DFT results

DFT (PBEsol) gives the (101) face of SnIr2Sc3 (P4/mmm) (d_slab = 9.0 Å) a WF of 3.7 eV.

rVV10 predicts that Sn2Pt3CoU4 (Amm2) (remark: doubtful) has a D(E) averaged from about 0.4 eV below to about 0.4 eV above EF of 2.015 states/eV per atom, a spin polarisation in the vicinity of the Fermi level of 64.63 % and a maximum local spin moment of 1.897 μ_B.

r2SCAN+D3(BJ)-ATM gives TiRuIrSn (Imm2) an atomic volume of 15 Å³ per atom.

DFT (PBEsol) predicts that a neutral Ta vacancy (5-fold site) in Ta2VC2Si (I4mm) (30-atom cell) has a D(E) averaged from about 0.4 eV below to about 0.4 eV above EF of 0.355 states/eV per atom.

r2SCAN+D3(BJ)+SOC gives Sn4S5SeTe2 (Pm) a D(E) averaged from about 0.4 eV below to about 0.4 eV above EF of 0.192 states/eV per atom.

hybrid DFT (HSE06) gives VNa3Br6 (C2) (remark: doubtful) a computed largest energy gap near the Fermi level of 2.735 eV.

hybrid DFT (HSE06) predicts that Rb3KTe2Br8I4 (Pm) has an average bond length from K to its 5 closest atoms of 3.541 Å and an average bond length from Rb to its 5 closest atoms of 3.643 Å.

DFT (r2SCAN) predicts that Al substituting for Hf in HfSnS4 (Imma) (1 in 4) has a substitutional energy of 3.2 eV.